Within RPBE//rev-vdW-DF2, SiOC(CH3)(CHC(CH3)(O))* → acac* + Si* on the Cu(111) surface (acac: acetylacetonate) is found to have an activation energy from the adsorbed reactant of 1.03 eV.

the reaction HI* → H* + I* on Si-terminated HfSi(210) (axes b < c < a) was studied in RPBE//rev-vdW-DF2 (remark: not checked against measurements), where its reaction energy with each species adsorbed separately equals -1.24 eV.

the solid-to-gas transition 2 ZnCl2 → Zn2Cl4 (layered crystal, P42/nmc, 2 formula units in the primitive cell) was studied in rev-vdW-DF2 (remark: this method missed its lab check on differences between like compounds; this functional's sublimation energies depend on the pseudopotentials), where its energy of sublimation in the static-lattice approximation equals 193.0 kJ mol⁻¹ and its molar enthalpy of sublimation at T = 298 K equals 188.0 kJ mol⁻¹.

a pair of neutral F and Sb atoms in vacuum (head-on impact, CM-frame energies, lowest electronic state obtained) was studied in scalar-relativistic Hartree-Fock (remark: not checked against measurements), where its turning-point distance for a collision energy of 1 eV equals 1.540 angstrom, its turning-point distance for a collision energy of 3 eV equals 1.475 angstrom, its turning-point distance for a collision energy of 10 eV equals 1.345 angstrom, its turning-point distance for a collision energy of 30 eV equals 1.175 angstrom, its turning-point distance for a collision energy of 100 eV equals 0.949 angstrom and its turning-point distance for a collision energy of 300 eV equals 0.707 angstrom.

Within r2SCAN+rVV10, a surface Ru atom (bonded to 9 Ru, and to O and C of the adsorbate; 1.2 Å below the adsorbate-free surface's top heavy atom; one of 3 alike) beside intact adsorbed W(CO)6 on Ru(0001) with a quarter monolayer of atomic oxygen adsorbed at hcp hollows in a (2×2) arrangement (coverage = 0.99/nm2) (remark: at best metastable, as a reacted form is lower) is found to have a shortest Ru–Ru bond length of 2.55 angstrom, a longest Ru-Ru bond distance of 2.75 angstrom, a d(Ru–O_ads) of 2.11 angstrom and a d(Ru–C_ads) of 2.17 angstrom.

Within RPBE//r2SCAN+rVV10, the reaction PH3(g) → PH2* + H* (dissociative adsorption) at two bonded surface atoms (bare Ge and bare Ge) on Si(110) surface with all other surface sites capped by H (cell cross-section 1.25 nm² parallel to the surface) (remark: not checked against measurements) is found to have an adsorption energy before reaction, E(adsorbed) − E(separated) of -0.22 eV and a reaction energy with the separated reactants as the zero of energy, to the product of -0.91 eV.

Within PBEsol + Boltzmann transport with a constant mean free path, Nb6Zn7 (space group R-3m) (r2SCAN structure) (remark: the same calculation in r2SCAN missed its lab check) is found to have an ordinary low-field Hall coefficient R_H for B ∥ a at 295 K (negative for electrons) of 5.48 ×10⁻¹⁰ m³/C, an ordinary Hall coefficient R_0 in the low-field limit (T = 295 K, H ∥ c, negative for electrons) of -21.5 ×10⁻¹⁰ m³/C and a 295 K ordinary Hall coeff. (low field, avg. over directions, − for electrons, + for holes) of -3.50 ×10⁻¹⁰ m³/C.

Within r²SCAN, an O atom (bonded to 1 Ga and 2 Zn; 1.70 Å from the defect) at an O vacancy holding two H (charge +2; as one H on metal and a hydroxyl; the missing O was bonded to 1 Ga and 2 Zn; nearest metals Ga at 2.1 Å, Zn at 2.2 Å, Zn at 2.5 Å, Zn at 3.3 Å and Ga at 3.9 Å) in amorphous InGaZnO4 of low density (5.53 g/cm³) (remark: not checked against measurements; a learned potential made the glass; without the cell's charged background, about 0.2 eV higher per unit of positive charge; with the core hole its sign may differ) is found to have an initial-state O 1s core-level binding energy shift relative to the O average in the defect-free film of -0.01 eV and an initial-state O 1s core-level binding energy shift relative to the same atom in the defect-free structure of 0.59 eV.

An added F atom (bonded to 1 Ga at 1.91 Å and 1 Hf at 2.12 Å with an angle of 145°; 0.3 Å into the amorphous InGaZn4O7 from the interface) at an O vacancy with added F (charge +1; 0.3 Å into the amorphous InGaZn4O7 from the interface) in a stack of amorphous HfO2 film on amorphous InGaZn4O7 was studied in HSE06 ΔSCF (remark: atoms' shifts narrowly missed their lab check; one small model of the interface), where its E_CL(F 1s) − E_VBM(a-InGaZn4O7) on a binding-energy scale calibrated to one measured line equals 683.44 eV.

Au on Si's site next to N on Si's site in diamond cubic Si (space group Fd-3m) (charge -1, spin 1/2, about Cs symmetry, nucleus: Si with 4 Si at 2.35 to 2.37 Å, 3.78 Å from the atom with the most spin, mean of 2 alike) was studied in r2SCAN on HSE06 geometries, where its integrated spin magnetization in the atom's Voronoi volume equals 0.042 electrons.

the gas-phase dissociative electron attachment e⁻ + SiH2(iBu) → SiH2⁻ + iBu was studied in CCSD(T)//ωB97X-D3(BJ) (remark: not checked against measurements), where its 0 K thermochemical limit for the reaction equals 1.55 eV.

scission of surface-bound CH2CCO into surface-bound CH2C and CO on Rh(111) was studied in rev-vdW-DF2 (remark: not checked against measurements), where its reaction energy with each species adsorbed separately equals -1.23 eV.

the gas-phase EI fragmentation pathway BF2(OH) + e⁻ → BF(OH) + F⁺ + 2e⁻ was studied in B2GP-PLYP-D3(BJ)//ωB97X-D3(BJ) (remark: not checked against measurements), where its 0 K thermochemical limit for the reaction equals 24.56 eV.

Within rev-vdW-DF2, the Cu_Co defect 2.1 Å beneath the Al/Co-terminated (110) surface of CoAl (remark: this method missed its lab check on pure metals) is found to have an incorporation energy of Cu in place of Co with respect to crystalline Cu and ferromagnetic crystalline Co of 0.57 eV and an energy of the impurity at this site relative to the same kind of site 4.1 Å deep (negative means more stable here) of -0.43 eV.

Within r²SCAN, V_CuV_Al in Cu2Al3 intermetallic (space group P-3m1) (remark: not checked against measurements; its lowest form is 2 × Cu vacancy plus Cu on Al's site; a lower path may exist) is found to have a ΔV_m for basal-plane hops of 5.2 Å^3, a Vineyard attempt frequency in the basal plane of 2.2 THz and an unstable-mode frequency (magnitude) at the saddle point for a jump in the ab plane of 2.2 THz.

Within r2SCAN+rVV10//rev-vdW-DF2, the loss of one H atom from adsorbed CH3C(CH2)NH2 to the Al/Ni-terminated NiAl(110) surface, leaving CH3C(CH)NH2* and H* (remark: not checked against measurements) is found to have a reaction energy with each species adsorbed separately of -0.20 eV.

Within HSE06 on r2SCAN geometries, cubic SiC (3C, F-43m) doped with 7.6×10²⁰ cm⁻³ Ge (1.56% of the C sites) (periodically repeated neutral dopants, lattice constants fixed at the undoped r2SCAN values, no SOC) (remark: not checked against measurements) is found to have a doping-induced conduction band edge shift (aligned at the host cores) of -0.017 eV, a spectral weight retained by the conduction band edge of 99 % and a fraction of the conduction band edge state on germanium of 1.3 %.

Within GGA-PBEsol, a 4-atom Al cluster on hydroxylated α-Al2O3(0001), with 15.3 bridging OH per nm² (lowest form found, unreacted with the surface) (remark: the same calculation in r2SCAN+rVV10 missed its lab check; may include a change of the surface itself; rests on an intact structure that is metastable against reacting with the surface; a cluster changed between flat and heaped in this method; the flat form isn't level) is found to have an energy cost of splitting off one atom as an isolated adatom of 1.34 eV.

Heusler LuNi2Sn (space group Fm-3m) (geometry optimized at the r²SCAN level) was studied in r²SCAN, where its ρ₀λ figure of merit in the constant-mean-free-path approximation equals 13.0 ×10⁻¹⁶ Ω m².

Within harmonic transition-state theory on RPBE//rev-vdW-DF2, the reaction TiCpCl* → TiCl* + (Cp)* on Si-terminated C54-TiSi2(111) precovered with 8.8 Si per nm² (1.36 nm² of surface per periodic cell) (remark: the saddle is mainly another motion than the bond's breaking) is found to have a log10(k_f/s⁻¹) at 200 °C of 1.1, a log10(k_f/s⁻¹) at 300 °C of 3.3, a log10(k_f/s⁻¹) at 400 °C of 4.8 and a log10 of the backward rate constant in site⁻¹ s⁻¹ at 300 °C and unit coverages of 12.5.

Within PBE0-D3(BJ), gaseous Ti(CH2Ph)(NMe2)3 is found to have a Ti-L bond length (L bound through C) of 2.139 angstrom, a Ti-L bond length (L bound through N) of 1.885 angstrom, an intrinsic atomic orbital (IAO) charge of the central Ti atom of 1.31 e and a Bader partial charge on the Ti centre of 2.05 e.

Within r2SCAN+rVV10//rev-vdW-DF2, the reaction SiCl2F* → SiCl2* + F* on Si-terminated tetragonal WSi2(112) (remark: not checked against measurements) is found to have a reaction energy with each species adsorbed separately of -0.34 eV.

Within ωB97M-V/SMD//B3LYP-D4, the aqueous cleavage of the Sn-O bond of Sn(OH)3-OSn(OH)2CH3 (a cluster model of a tin-oxo resist) by OH⁻ (3 extra explicit H2O, [etchant] = 1 M, hydrolysis pathway) (remark: this method missed its lab check; includes the metal's uptake of water; the metal may hold too few waters; forms with a further bridge, which can be much lower, were left out) is found to have an electronic complexation energy (reactant complex minus separated reactants) of -169.1 kJ mol⁻¹, a ΔE_elec(TS, Sn–O cleavage) vs. separated reactants of -146.6 kJ mol⁻¹ and a relative electronic energy of the product complex (separated reactants set to zero) of -159.0 kJ mol⁻¹.

Ga-site Nb (Nb_Ga) in gallium nitride (GaN) (net charge +2 per defect, number density 1 x 10^20/cm^3, scattering by free charge carriers excluded) was studied in HSE06 (partly with r2SCAN force constants) + T-matrix and Boltzmann transport (remark: the same calculation in r2SCAN missed its lab check on dopants that give free carriers; the defect's scattering is probably a little low; from a small supercell, whose images affect the defect strongly), where its 300 K lattice thermal conductivity k_⊥c equals 161 W m⁻¹ K⁻¹ and its phonon thermal conductivity parallel to the c-axis at T = 300 K equals 143 W m⁻¹ K⁻¹.

Within HSE06, Hf-site Mn (Mn_Hf) in monoclinic HfO2 (space group P21/c) (charge +2, spin 5/2, about C1 symmetry, nucleus: O with 3 Hf at 2.14 to 2.20 Å, 2.92 Å from the atom with the most spin) is found to have a smallest-magnitude principal value of the ¹⁷O hyperfine tensor of 14.0 MHz, a ¹⁷O A-tensor eigenvalue of intermediate magnitude of 14.2 MHz, a principal component of A(¹⁷O) with the largest absolute value of -57.9 MHz and a core-polarisation term of the isotropic ¹⁷O HFCC of 20.3 MHz.

Cl on O's site in amorphous In-Ga-Zn oxide (In:Ga:Zn = 2:1:1) (at an O site originally bonded to Zn at 1.94 Å, In at 2.12 Å, In at 2.14 Å, In at 2.19 Å) was studied in DD-PBE0 (remark: a learned potential made the glass; not checked against measurements; one site in one model; includes a lasting rearrangement of the glass), where its O vacancy filling energy relative to ½Cl2 (q = 0 empty, q = +1 filled, E_F at the CBM, negative if exothermic) equals -1.31 eV and its O vacancy filling energy relative to ½Cl2 (q = +2 empty, q = +1 filled, E_F at the CBM, negative if exothermic) equals -2.31 eV.

the gas-phase ion-pair formation e⁻ + HOF → OH⁺ + F⁻ + e⁻ was studied in CCSD(T)//ωB97X-D3(BJ) (remark: not checked against measurements), where its 0 K thermochemical limit for the reaction equals 11.57 eV.

bulk SiGe (F-43m) in which 3.7% of the silicon sites are occupied by indium (impurity density 8.7×10²⁰ cm⁻³) (ordered alloy, periodically repeated neutral dopants, lattice constants fixed at the undoped r2SCAN values, no SOC) was studied in HSE06 on r2SCAN geometries (remark: this method missed its lab check), where its computed band gap change of the undoped host at the same hole concentration in a jellium background equals -0.012 eV, its m*_h,opt of the undoped host at matched carrier density with jellium compensation equals 0.326 m₀ and its unscreened plasma frequency ħω_p (undoped host, same hole density, compensating jellium) equals 1.92 eV.

Within PBEsol + transition-state theory with r2SCAN vibrations, Al3Li (space group Pm-3m) (0.2 at.% excess Li) (remark: the same calculation in r2SCAN missed its lab check on diffusion in compounds; a lower path may exist) is found to have an E_a of the net-transport (non-tracer) diffusivity of Li at 300 °C of 1.87 eV, a lg D of Li at 100 °C, mass-transport diffusivity rather than tracer diffusivity, D in cm² s⁻¹ of -24.3, a lg D of Li at 300 °C, mass-transport diffusivity rather than tracer diffusivity, D in cm² s⁻¹ of -16.2 and a lg D of Li at 400 °C, mass-transport diffusivity rather than tracer diffusivity, D in cm² s⁻¹ of -13.8.

inward diffusion of O at the Al/Ir-terminated IrAl(110) surface (2.0 O atoms/nm², from its most stable site on the surface to that up to 2.15 Å deep) was studied in RPBE + harmonic transition-state theory on rescaled rev-vdW-DF2 geometries and vibrations (remark: not checked against measurements), where its log₁₀ rate constant (s⁻¹) at 200 °C equals -26.7, its log₁₀ rate constant (s⁻¹) at 300 °C equals -19.7 and its log₁₀ rate constant (s⁻¹) at 400 °C equals -14.8.

dissociative electron attachment to gas-phase SnOF2 yielding F⁻ and SnOF was studied in ωB97M-V//ωB97X-D3(BJ) (remark: not checked against measurements), where its 0 K thermochemical limit for the reaction equals 0.25 eV.

the elementary step H2O2* + Cl* → OOH* + HCl* on Ni(111) was studied in harmonic transition-state theory on rev-vdW-DF2 (remark: this method missed its lab check on barriers; only an estimate, as no saddle converged; a reactant or product has no intact minimum), where its base-10 logarithm of the per-site forward rate constant in s⁻¹ at 200 °C and unit coverages equals 3.0, its base-10 logarithm of the per-site forward rate constant in s⁻¹ at 300 °C and unit coverages equals 4.6 and its base-10 logarithm of the per-site forward rate constant in s⁻¹ at 400 °C and unit coverages equals 5.7.